Formula & Space group & Functional & Remark & Result \\
\hline
Ta5Pt2 & I4/mmm & DFT-LDA & - & average DOS within approximately ±0.2 eV of the Fermi level 0.853 states/eV per atom \\
BaIrRhB₂ & I4̄m2 & DFT (r2SCAN) & - & phonon-limited basal-plane resistivity at 300 K 27.92 μΩ cm; e-ph resistivity at 300 K (I ∥ c) 53.33 μΩ cm; electron-phonon coupling constant λ 0.284; electron mean free path at 300 K 11.44 nm \\
NaLi₂V₃O₆ & Cm & DFT (PBEsol) & doubtful & static relative permittivity 14.8 \\
Sr₃Ag₂Sn₂P₄ & P3̄m1 & PET-OMat-S (machine-learned potential) & - & compression modulus 43 GPa \\